Simulation summary

compound & space group & method & result \\
\hline
kesterite-type Cu₂ZnGeS₄ & - & Boltzmann equation in r²SCAN & ratio of maximum to minimum directional lattice thermal conductivity at 300 K from the Boltzmann transport equation with the r2SCAN functional 1.02; lowest directional κ_L at 300 K (r2SCAN, phonon BTE) 8.15 W m-1 K-1; average frequency-normalised phonon broadening at 300 K at the r2SCAN level 2.9 %; isotropic average of the lattice thermal conductivity tensor at 300 K (Boltzmann transport, r2SCAN meta-GGA) 8.24 W m-1 K-1 \\
TeSO₅ & P-1 & r2SCAN & mean atomic volume 13.8 A^3/atom \\
Mg₇In₅ & C2/m & linear response in r²SCAN & λ_e-ph 0.558 \\
chalcopyrite ZnSiP₂ & I-42d & r²SCAN+rVV10 & mean atomic volume 18.8 A^3/atom \\
NaPH₂ & C2/c & strained cells' stresses (r²SCAN+rVV10) & longitudinal modulus used as AMSET input 30 GPa \\
monoclinic Y2O3 & C2/m & HSE06 & BTE-calculated κ_latt in the direction of easiest heat flow at 300 K (DFT-HSE06) 5.29 W m-1 K-1 \\
PbCl2-type ThS₂(0 1 1) & - & r²SCAN+rVV10 & VBM depth below vacuum 6.05 eV \\
LuTiTaO6 & P21/c & Boltzmann equation in r²SCAN & r2SCAN BTE coherent share of κ_lat at 300 K 15.73 %; r2SCAN anisotropy ratio (max/min) of the lattice thermal conductivity κ_L at 300 K 1.67; lattice thermal conductivity along the least conductive direction at 300 K (r2SCAN) 2.58 W m-1 K-1; average frequency-normalised phonon broadening at 300 K at the r2SCAN level 2.1 %; isotropic average of the lattice thermal conductivity tensor at 300 K (Boltzmann transport, r2SCAN meta-GGA) 3.28 W m-1 K-1 \\